DFT results

Calculations on a freestanding ZrO2 membrane with (100) faces and 6 cation layers, derived from the antipolar orthorhombic Pbca polymorph (indexed with a = 10.1 Å, b = 5.3 Å, c = 5.1 Å, 2 × (O → NH) per 27 Å² on each surface) with one-shot HSE06 on r2SCAN+rVV10 orbitals and geometries (remark: not checked against measurements; the bare film is only metastable) yield an energy of reaction of the bare film with NH3 to release H2O, per O replaced by NH (exothermic if negative) of 0.840 eV. With one-shot HSE06 on r2SCAN+rVV10 orbitals and geometries, we obtain for a free-standing (010) slab of polar orthorhombic (Pca21) Hf0.5Zr0.5O2 with 6 cation layers (polar axis [001], Hf planes alternating with Zr planes, NH-for-O substitution at a coverage of 1 per 27 Å² on each surface) (remark: not checked against measurements; the bare film is only metastable) an energy of reaction of the bare film with NH3 to release H2O, per O replaced by NH (exothermic if negative) of 1.099 eV.